Crystal & Space group & Theory & Remark & Energy of mixing ΔE$_{mix}$ (reference states: AuSbS$_{2}$ and AuAsS$_{2}$, both in space group P$\bar{1}$) [meV atom⁻¹] \\
\hline
triclinic Au$_{2}$SbAsS$_{4}$ & #1 & OFR2 & doubtful: the cell and its end members may not have kept one structure & 4.177 \\